Calculated properties

## anatase titanium dioxide, Mn in an interstitial position
HSE results
remark: a lower state may be missing; this method missed its lab check on levels
zero-phonon line for electron capture in charge state +4: 2.27 eV
structural relaxation energy after a defect of charge +4 captures an electron: 1.42 eV
mean phonon energy ħω for electron capture at q = +4: 74 meV
lower limit of the Huang-Rhys parameter for electron capture at q = +4: 19.1
classical energy barrier to non-radiative electron capture by the defect in charge state +4: 0.13 eV
vertical emission energy for radiative electron capture by the +4 state: 0.85 eV

## YAG (YAG) (space group No. 230), La atom occupying an Al lattice site, on the 16a site with 6 O neighbours at a mean 1.92 Å
DD-RSH-CAM results
remark: the carriers may be the host's own
zero-phonon line for electron capture in charge state +1: 6.51 eV
structural relaxation energy after a defect of charge +1 captures an electron: 1.79 eV
mean phonon energy ħω for electron capture at q = +1: 64 meV
lower limit of the Huang-Rhys parameter for electron capture at q = +1: 28.0
classical energy barrier to non-radiative electron capture by the defect in charge state +1: 3.09 eV
vertical emission energy for radiative electron capture by the +1 state: 4.71 eV